Simulation summary

formula	system	functional	remark	result
α-cristobalite SiO2(101) with 4.9 NH2 per nm²	etch step (*O)Si(OH)3 + H2O(g) → *OH + Si(OH)4(g) (H2O breaking the last Si-O back bond; once the site has reacted with 2 H2O), simulation box with 1.63 nm² in-plane area	r2SCAN+rVV10	not checked against measurements; the surface is metastable, as it has a lower form	adsorption energy E_ads before reaction (negative = exothermic) -0.75 eV; reaction energy from separated reactants to separated products 0.68 eV; reaction energy ΔEr (free reactants to adsorbed products, desorption excluded) -0.69 eV; desorption energy of the gas-phase product 1.36 eV
Ge(111), with one F on each top Ge atom	etch step (*Ge)2GeF2 + HCl(g) → (*Ge)GeClF2 + *GeH (HCl breaking the Ge-Ge back bond; once the site has reacted with 1 F2), 1.25 nm² cell	RPBE//r2SCAN+rVV10	not checked against measurements; an adsorbed atom starts beneath the surface	E_ads before reaction (negative = bound) 0.19 eV; ΔE (separated reactants → product, best site) 0.30 eV
Si(110), with one H on each top Si atom	etch step I2(g) → I (on a further Si) + I (on a further Si), with the surface's Si-Si parted, and Si-H formed (the first reaction of I2 near the Si-Si back bond of (*Si)(*SiH)2SiI), 1.25 nm² cell	r2SCAN+rVV10	not checked against measurements	adsorption energy E_ads before reaction (negative = exothermic) -0.43 eV; product energy relative to the separated reactants 0.78 eV
β-Si3N4(0001) with NH2 and NH coverages of 6.0 and 6.0 nm⁻²	etch step (*N)2(*NH)SiCl + HCl(g) → (*N)(*NH)SiCl2 + *NH (HCl breaking the Si-N back bond (to *N)), simulation box with 1.50 nm² in-plane area	HSE06-D3(BJ)//r2SCAN+rVV10 with a ωB97M-V cluster correction	not checked against measurements; a proton is already shared or passed in the adsorbed state	adsorption energy E_ads before reaction (negative = exothermic) -1.02 eV